First-principles data

## CdMg₅O₆(131) surface (C2/m, No. 12), O-terminated, with Mg₅CdO₄ beneath, from the bulk band edges
HSE06 hybrid DFT results
EA: 0.99 eV

## Al2CS (I-42d), S on C's site, in the growth that favours it most
r2SCAN with HSE06 band edges results
remark: further charges may be stable
formation energy E_f of the defect with charge +2 for a Fermi level at the top of the valence band: -2.81 eV
formation energy E_f of the defect with charge +1 for a Fermi level at the top of the valence band: -0.46 eV
formation energy E_f of the defect with charge 0 for a Fermi level at the top of the valence band: 2.01 eV

## Sr₂Co₀.₂₅Ca₀.₇₅WO₆ (P1̄, No. 2), randomly substituted solid solution
r2SCAN+U results
volume: 13.5 Å³ per atom

## La2Ti2O7 (P21), F on O's site, site 2a at 0.4 0.76 0.06
r2SCAN with HSE06 band edges results
remark: further charges may be stable
PL FWHM (300 K, hole capture, initial charge 0): 0.60 eV

## Ti₄NiS₈(001) surface (C2/m, No. 12), terminated by 2 S, with 2 Ti beneath
r2SCAN meta-GGA results
WF: 5.76 eV

## Mn₂LaO₅(110) surface (Pbam, No. 55), Mn-terminated, with 2 O, La and 3 O beneath and, on the other side, terminated by 2 O, with Mn, La, 4 O, La, Mn, 2 O, Mn, 2 O, La and 4 O beneath
r2SCAN+U results
average surface energy: 1.46 J m-2
E_SS − E_V (filled surface states): 0.59 eV
depth of empty surface states below the conduction band minimum: 0.52 eV
mean direction-averaged surface stress (tensile positive): 0.0 N/m

## PtCr₃(100) surface (Pm3̄n, No. 223), terminated by half a plane of Cr, with Cr₂Pt beneath
r2SCAN meta-GGA results
out-of-plane displacement of outer chromium atoms (positive away from the slab centre): 0.08 Å

## MgCaB₁₄ (Imma, No. 74), vacant calcium site
r2SCAN with HSE06 band edges results
zero-phonon line for electron capture in charge state 0: 1.05 eV
relaxation energy for electron capture in charge state 0: 0.38 eV
average phonon energy ⟨ħω⟩ for electron trapping at a defect of charge 0: 68 meV
lower bound on the Huang–Rhys factor S for electron capture in charge state 0: 5.6
classical NMP barrier (e⁻ capture, initial charge state 0): 0.30 eV
luminescence peak if a centre of charge 0 captures an electron radiatively: 0.67 eV

## CuPtLaCa(001) surface (Amm2, No. 38), La-terminated, with Pt beneath and, on the other side, Ca-terminated, with Cu beneath
r2SCAN meta-GGA results
average surface energy: 0.64 J m-2
mean direction-averaged surface stress (tensile positive): 1.0 N/m

## CdCu₂GeTe₂Se₂ (C2, No. 5), substitutional lithium on the cadmium site
HSE06 hybrid DFT results
ε(0/-1) − E_v: 0.04 eV
E_c − ε(0/-1): 0.75 eV

## BaMnBiF (P4/nmm), (101) surface, ending in Ba over MnF
r2SCAN+rVV10 results
surface energy σ: 0.74 J m-2

## chalcopyrite ZGP(101) surface (I4̄2d, No. 122), terminated by half a plane of P, with Zn, P and Ge beneath, from the bulk band edges
r2SCAN meta-GGA results
EA: 3.51 eV
lab value: ZnGeP2 (I-42d): electron affinity = 3.5 eV

## RbZn₂HP₂O₈ (P1̄, No. 2), zinc interstitial, under the most favorable growth conditions for the defect
r2SCAN with HSE06 band edges results
remark: further charges may be stable
formation energy E_f of the defect with charge +2 for a Fermi level at the top of the valence band: -2.34 eV
formation energy E_f of the defect with charge +1 for a Fermi level at the top of the valence band: 0.69 eV
formation energy E_f of the defect with charge 0 for a Fermi level at the top of the valence band: 3.60 eV

## hexagonal boron nitride (P6₃/mmc, No. 194), migration of the P_N–Va_N pair, 1+ charge state
HSE06 hybrid DFT results
migration barrier within the (0 0 1) plane: 5.49 eV
highest transition-state energy among solute hops: 4.90 eV

## monoclinic zirconium oxide, calcium-magnesium pair (Ca_Zr–Mg_Zr)
HSE06 hybrid DFT results
remark: the host may rearrange around Ca_Zr–Mg_Zr(0); shallow levels aren't counted
highest stable charge state: 0 e

## Al₃Ga₂O₈(001) surface (C2/m, No. 12), terminated by half a plane of Al, with Ga beneath
r2SCAN meta-GGA results
surface energy σ: 1.12 J m-2